Computed values

Hf5Rh4Zn [#123], Nb on the Hf site (NbHf) (site 1 of 3), 1 in 20
functional: r2SCAN+D3(BJ)+SOC
remark: doubtful: it includes the strain energy of another functional's geometry
energy of substitution: 1.25 eV

InP (100) [#136], 17.9 Å film
functional: OFR2
theoretical min. direct gap: 1.108 eV
lab value: bulk InP (cubic (-43m), F-43m): band gap 1.35 eV

NaAgIn2Te4 [I-42m], (100) surface, 6.4 Å film
functional: DFT-r2SCAN
E_vac − E_CBM: 3.96 eV

NiAgAl2 [P4/mmm], (110) surface, 8.2 Å film
functional: DFT-PBEsol
surface energy γ: 1.38 J m⁻²

U2Co3Si [#194]
functional: DFT (LDA)
theoretical band gap: 0.00 eV

Mg2InBi [#123], Sb on the Bi site (SbBi), 1 in 8
functional: r2SCAN+SOC
remark: doubtful: it includes the strain energy of another functional's geometry
energy of substitution: -0.25 eV

CrPd2Au6 (001) [#12], 12.1 Å film
functional: DFT (LDA)
remark: not the ground state; doubtful: it includes the strain energy of another functional's geometry
surface energy γ: 1.81 J m⁻²

La2Pt6Zn [#164]
functional: BEEF-vdW
remark: doubtful: it includes the strain energy of another functional's geometry
enthalpy of formation: -0.89 eV atom⁻¹

PdNi2S4 [I41/amd]
functional: DFT-r2SCAN
density of states within about 0.4 eV of the Fermi energy: 0.541 states/eV per atom

BaIr2B2 (101) [#139], 3.7 Å film
functional: DFT-r2SCAN
average nearest-neighbor distance: 2.277 Å
slab thickness d between the centres of the outermost atoms: 2.337 Å
shortest nearest-neighbor distance: 2.031 Å

Rh2AgZn3 [Cmmm], neutral Ag vacancy, 24-atom cell, from the pure elements
functional: DFT-PBEsol
formation energy: 0.54 eV

Ba2IrZnO6 [Fm-3m], Cl substituting for O, 1 in 18
functional: r2SCAN+D3(BJ)-ATM
remark: not the ground state
theoretical highest occupied to lowest unoccupied eigenvalue gap: 0.000 eV

Fe4Pt5Ni [#123]
functional: EAM (force field)
B0: 213 GPa

Sn2Ge3C [Cm]
functional: DFT-r2SCAN
elastic Debye temperature θD: 325.6 K

Y5RuIr4 [#123]
functional: DFT-r2SCAN
volume per atom: 19.8 Å3/atom

SrY3In2 (110) [#26], 9.3 Å film
functional: DFT-PBEsol
surface energy γ: 1.07 J m⁻²

LiZnCl3, neutral vacancy on the Cl sublattice (VCl) (4-fold site) in a sheet, 40-atom cell
functional: r2SCAN+rVV10
remark: doubtful
E_vac − E_CBM: 3.81 eV

LaAg3Al2 [#191], Si on the Al site (SiAl), 1 in 12
functional: HSE12
density of states within about 0.4 eV of the Fermi energy: 0.422 states/eV per atom

MnAl [#221], Au on the Mn site (AuMn), 1 in 16
functional: DFT-r2SCAN
density of states within about 0.4 eV of the Fermi energy: 0.489 states/eV per atom
spin polarization P close to the Fermi level: -40.52 %
cell spin magnetic moment: 48.58 Bohr magnetons
highest spin magnetic moment among all atomic sites: 3.469 Bohr magnetons

NiCl2 [P63mc], sheet, 3 layers
functional: r2SCAN+rVV10
hole conductivity effective mass (directional harmonic mean): 0.826 m0
highest spin magnetic moment among all atomic sites: 1.595 Bohr magnetons

SrPd5Bi2, slab model of the (001) surface, about 12 Å thick (on the ordered crystal's own axes), with As for the outermost Bi
functional: SCAN+rVV10
density of states within about 0.2 eV of the Fermi energy: 0.739 states/eV per atom

In2SnTe [#122], Bi on the Sn site (BiSn), 1 in 8
functional: DFT-HSE06
theoretical highest occupied to lowest unoccupied eigenvalue gap: 0.000 eV

MgZnS2 (110) [#122], 3.9 Å film
functional: BLYP
E_vac − E_CBM: 2.64 eV

FeIr2Pt [#119]
functional: DFT-PBEsol
volume per atom: 13.7 Å3/atom

Ga8AlInAs2P8 [#5]
functional: DFT-r2SCAN
theoretical band gap: 1.71 eV

YPdAu4 [#160]
functional: DFT (LDA)
density of states within about 0.4 eV of the Fermi energy: 0.420 states/eV per atom

ZrRhPdAu [#47], Zn on the Pd site (ZnPd), 1 in 8
functional: DFT-PBEsol
energy of substitution: 1.79 eV

CaCdPH [P63mc], (11-20) surface, 4.2 Å film
functional: r2SCAN+D3(BJ)-ATM
theoretical band gap: 2.34 eV

TiNbGaC [P-6m2], Si substituting for C, 25% Si
functional: DFT-PBEsol
density of states within about 0.4 eV of the Fermi energy: 0.466 states/eV per atom

Ba2CdAsBi (110) [#36], 4.6 Å film
functional: DFT-PBEsol
ionization energy: 2.91 eV

GeSnSiC3 [#1]
functional: DFT-HSE06
remark: doubtful: it includes the strain energy of another functional's geometry
enthalpy of formation: 0.66 eV atom⁻¹

FeNiSe4 [#12], isolated sheet, 1 layer
functional: HSEsol
remark: doubtful: this k-mesh is coarse for a metal
work function Φ: 5.34 eV